DFT results

C18H30N4O8S2 (space group P-1) / r2SCAN+rVV10 shifted to the HSE06 gap / refractive index n (λ → ∞) 1.68 / high-frequency dielectric constant 2.83 / n(589 nm) 1.71 / Δn(λ → ∞) 0.243 / birefringence at 589 nm 0.280 / Abbe no. 29
Pt2Nb3Ti3 (space group R32) / r2SCAN / calculated band gap 0.00 eV
Au2PtIrBa8 (space group P2/m) / r2SCAN / DOS at the Fermi level (SOC included) 0.48 per eV per atom
InPtF7 (space group P21/c) / r2SCAN shifted to the HSE06 gap / refractive index n (λ → ∞) 1.70 / high-frequency dielectric constant 2.89 / n(589 nm) 1.73 / Δn(λ → ∞) 0.008 / birefringence at 589 nm 0.007 / Abbe no. 34
Au5Pd6Ti (space group Cmmm) / r2SCAN / mean Bader charge on titanium atoms 1.64 e / mean Bader charge on palladium atoms -0.10 e / mean Bader charge on gold atoms -0.21 e
CuNi4Y2Sb3 (space group P-4m2) / r2SCAN / bare plasma frequency ωpl 3.63 eV / rms electron group velocity at EF 4.24 ×10⁵ m/s / ρ·λ 17.0 ×10⁻¹⁶ Ω m² / min. plasma freq. 2.58 eV / max. plasma freq. 4.05 eV / resistivity–mean free path product along the best axis 13.6 ×10⁻¹⁶ Ω m²
HfTiIr4Zn2 (space group P4/mmm) / r2SCAN (remark: metallic, and in good metals electrons carry most of the heat) / Pugh ratio (K/G) 2.20 / longitudinal speed of sound 4.92 km/s / transverse speed of sound 2.62 km/s / average sound velocity 2.92 km/s / TD 355 K / minimum lattice thermal conductivity 0.94 W m-1 K-1
Ga2InMg (space group Pmmn) / r2SCAN / g(EF) 0.38 per eV per atom
SrCaCrP2O8 (space group P-1) / r2SCAN+U / stiffness matrix element C44 49.2 GPa / stiffness matrix element C55 38.3 GPa / stiffness matrix element C66 28.2 GPa / stiffness matrix element C14 5.4 GPa / stiffness matrix element C15 17.8 GPa / stiffness matrix element C16 8.0 GPa
RuCoLa2Si2 (space group P-4m2) / r2SCAN / average volume per atom 20.7 Å³ per atom
CeNi2Sn (space group Pmma) / r2SCAN / E_form -0.47 eV atom⁻¹
Mg4YBa (space group F-43m) / r2SCAN / average atomic basin volume of barium from Bader analysis 31.4 Å^3 / average atomic basin volume of yttrium from Bader analysis 27.9 Å^3 / average atomic basin volume of magnesium from Bader analysis 29.4 Å^3